## MgAg2Cu in I4/mmm, -2.4% biaxial strain in the (110) plane
HSE12s results
density of states within about 0.2 eV of the Fermi level: 0.243 states/eV per atom
mean Fermi velocity: 14.96 10⁵ m/s
energy relative to the unstrained cell: 8.369 meV/atom
mean in-plane stress, positive in tension: -3.255 GPa

## Heusler HfNi2Ga
r²SCAN results
density of states within about 0.2 eV of the Fermi level: 0.666 states/eV per atom
mean Fermi velocity: 3.717 10⁵ m/s
Drude plasma energy (mean over directions): 4.372 eV
resistivity times mean free path, ρλ (mean over directions): 10.21 10⁻¹⁶ Ω m²

## Zr2Cu3In2 in R-3m
HSE06 results
density of states within about 0.2 eV of the Fermi level: 0.538 states/eV per atom

## Ba2Au2Sn in Immm, -3% biaxial strain in the (100) plane
HSE06 results
density of states within about 0.2 eV of the Fermi level: 0.241 states/eV per atom
energy relative to the unstrained cell: 12.81 meV/atom
mean in-plane stress, positive in tension: -2.424 GPa

## Hf3TiC4 in Pmmm
PBEsol results
density of states within about 0.2 eV of the Fermi level: 0.140 states/eV per atom
shear modulus (Hill average): 187.1 GPa
Young's modulus (Hill average): 450.9 GPa
Poisson's ratio (Hill average): 0.205
longitudinal speed of sound in a polycrystal: 6.704 km/s
transverse speed of sound in a polycrystal: 4.085 km/s

## Cu3Sn2S2 in R-3m
r²SCAN results
density of states within about 0.2 eV of the Fermi level: 0.430 states/eV per atom

## Ru2Pt in P-62m, on the lattice of Ru2Ni
r²SCAN results
density of states within about 0.2 eV of the Fermi level: 1.007 states/eV per atom
Drude plasma energy (mean over directions): 6.294 eV
Drude plasma energy (along c): 6.662 eV
resistivity times mean free path, ρλ (mean over directions): 5.793 10⁻¹⁶ Ω m²
resistivity times mean free path, ρλ (in the basal plane): 6.867 10⁻¹⁶ Ω m²
resistivity times mean free path, ρλ (along c): 4.411 10⁻¹⁶ Ω m²

## BaLi3 in Pmmm
PBEsol results
density of states within about 0.2 eV of the Fermi level: 0.731 states/eV per atom
mean Fermi velocity: 3.834 10⁵ m/s
shear modulus (Hill average): 7.94 GPa
Young's modulus (Hill average): 19.23 GPa
Drude plasma energy (mean over directions): 3.563 eV
resistivity times mean free path, ρλ (mean over directions): 17.47 10⁻¹⁶ Ω m²

## TiTa2CN2 in P-3m1
HSEsol results
density of states within about 0.2 eV of the Fermi level: 0.347 states/eV per atom

## Pb3ZnSTe3 in R3m, on the lattice of Hg3ZnSTe3
r²SCAN results
density of states within about 0.2 eV of the Fermi level: 0.139 states/eV per atom

## Ta2Pb in I4/mmm, -1.2% biaxial strain in the (110) plane
M06-SX results
density of states within about 0.2 eV of the Fermi level: 0.248 states/eV per atom
mean Fermi velocity: 7.814 10⁵ m/s

## Sc2ZrCu3 in P4/mmm
HSEsol results
density of states within about 0.2 eV of the Fermi level: 0.615 states/eV per atom

## IrWO5 in Amm2
r²SCAN results
density of states within about 0.2 eV of the Fermi level: 0.232 states/eV per atom

## TiGe in Cmcm
HSE06 results
density of states within about 0.2 eV of the Fermi level: 0.362 states/eV per atom

## Ti4In3 in P6/mmm
HSE06 results
density of states within about 0.2 eV of the Fermi level: 0.363 states/eV per atom
shear modulus (Hill average): 77.36 GPa
Young's modulus (Hill average): 187.5 GPa
elastic constant C11: 212.1 GPa
elastic constant C12: 54.73 GPa
elastic constant C13: 58.20 GPa

## platinum monogermanide in P3m1
BLYP results
density of states within about 0.2 eV of the Fermi level: 0.553 states/eV per atom

## NbMoCN in R3m, on the lattice of NbZrCN
r²SCAN+rVV10 results
density of states within about 0.2 eV of the Fermi level: 0.424 states/eV per atom
mean Fermi velocity: 4.804 10⁵ m/s

## cupric oxide in P42/mmc, on the lattice of AgO
vdW-DF results
density of states within about 0.2 eV of the Fermi level: 0.693 states/eV per atom
mean Fermi velocity: 2.528 10⁵ m/s

## WTi2C3 in Cm
optB88-vdW results
density of states within about 0.2 eV of the Fermi level: 0.505 states/eV per atom

## Ni3CuSn2 in P6/mmm
HSE06 results
density of states within about 0.2 eV of the Fermi level: 0.316 states/eV per atom

## VNb3C2N2 in P3m1
vdW-DF-cx results
density of states within about 0.2 eV of the Fermi level: 0.605 states/eV per atom

## Ti4TaPd3 in P4/mmm
r²SCAN-L results
density of states within about 0.2 eV of the Fermi level: 1.147 states/eV per atom

## WTi3Si4 in Pmm2
LDA results
density of states within about 0.2 eV of the Fermi level: 0.527 states/eV per atom

## Pt2CuZn in Fm-3m
LDA (VWN) results
density of states within about 0.2 eV of the Fermi level: 0.172 states/eV per atom
mean Fermi velocity: 9.906 10⁵ m/s

## Ru3Al in Fm-3m, on the lattice of Fe3Al
LDA results
density of states within about 0.2 eV of the Fermi level: 1.054 states/eV per atom
mean Fermi velocity: 2.125 10⁵ m/s

## PdNiSn4 in P4/mmm, at 6 GPa
LDA results
density of states within about 0.2 eV of the Fermi level: 0.386 states/eV per atom

## Ca2PdIn in P4/mmm
LDA results
density of states within about 0.2 eV of the Fermi level: 0.473 states/eV per atom
mean Fermi velocity: 6.532 10⁵ m/s

## Fe2Pd3Cu in P4/mmm
r²SCAN results
density of states within about 0.2 eV of the Fermi level: 0.639 states/eV per atom
spin polarisation near the Fermi level: -60.91 %
largest spin moment on one atom: 3.320 μB

## WC-type niobium nitride in P-6m2
optB88-vdW results
density of states within about 0.2 eV of the Fermi level: 0.128 states/eV per atom

## Sc2SnTe in R3m
MS0 results
density of states within about 0.2 eV of the Fermi level: 0.344 states/eV per atom
mean Fermi velocity: 3.627 10⁵ m/s

## CaV2Ga4 in I4/mmm
AM05 results
density of states within about 0.2 eV of the Fermi level: 0.717 states/eV per atom

## Hf2CSn MAX phase, +2.25% shear strain between [1-100] and [0001]
OFR2 results
density of states within about 0.2 eV of the Fermi level: 0.377 states/eV per atom